compound, symmetry, case, method, WF [eV]
Al3RhRu2, "P4/mmm, #123", "(110) face, d_slab = 8.4 Å", r²SCAN+D3(BJ), 4.74
AlCuW, "P3112, #151", "(0001) face, d_slab = 4.2 Å", r²SCAN+SOC, 4.60
Mo10Ta, "C2/m, #12", "(100) face, d_slab = 11.2 Å", DFT (r2SCAN), 3.73
Sc2Al3Ge2, -, "(100) film, about 10 Å thick (on the ordered crystal's own axes)", DFT (LDA), 4.09
Al3Au2CuHf3, "P-62m, #189", "(10-10) face, d_slab = 5.8 Å", DFT (LDA), 3.76
double perovskite IrLa2O6Zn, -, "(010) face, d_slab = 11.5 Å", DFT-PBEsol, 4.60
TaNi4Al5, P4/mmm, "(101) surface, 11.2 Å film", DFT (r2SCAN), 4.35
Al2Co3Si, "P4/mmm, #123", "(110) face, d_slab = 5.9 Å", DFT-PBEsol, 4.97